Within r2SCAN meta-GGA, Ti2ZnSn (I4/mmm) is found to have an absorption of a small sphere in water (400 to 700 nm) of 16 μm²/μm³ and an absorption of a small sphere in water (700 to 1350 nm) of 6.2 μm²/μm³.
EuPaP₂ (R3̄m, No. 166) was studied in r2SCAN meta-GGA, where its reflectance (450 nm) equals 40 %, its reflectance (550 nm) equals 38 %, its reflectance (633 nm) equals 36 % and its reflectance (650 nm) equals 34 %.
La₃IrSe₂ (Fddd, No. 70) was studied in r²SCAN+rVV10, where its states at Fermi level with spin-orbit coupling equals 0.52 per eV per atom.
Within r²SCAN shifted to the HSE06 gap with spin–orbit coupling, Bi₃BS₆ (Cmc2₁, No. 36) is found to have a calculated onset above band gap of 0.03 eV, an onset of direct absorption at 10 per μm of 1.82 eV, a direct absorption at 589 nm of 25 per μm and an efficiency of an ideal solar cell 0.5 μm thick by direct absorption of 30.2 %.
Within r2SCAN meta-GGA, NdEuCuS₃ (Pnma, No. 62) is found to have a nearest neighbours (Cu–S) of 2.31 Å, a nearest neighbours (Nd–S) of 2.86 Å and a nearest neighbours (Eu–S) of 2.97 Å.
Within r2SCAN meta-GGA, CaNiSi3 (I4mm) is found to have a mean Bader basin volume (Ca) of 12.6 Å³, a mean Bader basin volume (Ni) of 15.8 Å³ and a mean Bader basin volume (Si) of 17.1 Å³.
Within r2SCAN meta-GGA, LaMgPd2Al (P4/nmm) is found to have a states at the Fermi level of 0.59 per eV per atom.
LaIrAuGa₂ (P4/nmm, No. 129) was studied in r2SCAN meta-GGA, where its permittivity at 633 nm (ε1) equals -6.9 and its permittivity at 633 nm (ε2) equals 17.
Within r2SCAN meta-GGA, Na₂SrThF₈ (I4̄m2, No. 119) is found to have a distance to the next valence band of 0.04 eV.
Within r2SCAN meta-GGA, SrCa₆Mg (Amm2, No. 38) is found to have a volume of 42 Å³ per atom.
ScMgZr2O (P4/mmm) was studied in r2SCAN meta-GGA, where its shear modulus equals 49.9 GPa, its Young's modulus equals 130 GPa, its Poisson ratio equals 0.31, its density equals 4.93 g/cm³, its hydrostatic bulk modulus equals 112 GPa and its universal anisotropy index equals 0.65.
Tl₂MgSnS₄ (I4̄2m, No. 121) was studied in HSE06 hybrid DFT, where its calculated band gap equals 1.4 eV.